Q: What does MACE-MPA-0 (machine-learned potential) give for Sn₃TiNa₈O₁₂ (C2, no. 5)?
A: The aggregate shear-wave velocity V_S is 3.456 km s⁻¹ and the θ_D from the mean sound velocity is 493.4 K.

Task: estimate the revPBE result for SrBa₃ (Fm3̄m, no. 225).
Answer: aggregate shear-wave velocity V_S 1.989 km s⁻¹ and θ_D from the mean sound velocity 170.0 K